First-principles data

According to LAK on r2SCAN geometries, an O atom (bonded to 1 In and 3 Zn; 3.78 Å from the defect) at interstitial H (charge +1; as a hydroxyl; nearest metals Zn at 2.3 Å, Zn at 2.3 Å, Zn at 2.6 Å, Zn at 2.6 Å and Zn at 2.7 Å) in amorphous In-Zn mixed oxide with a molar In-to-Zn ratio of 1:5 (remark: such values missed their lab check; a learned potential made the glass) has a quadrupole coupling C_Q of ¹⁷O of 1.86 MHz.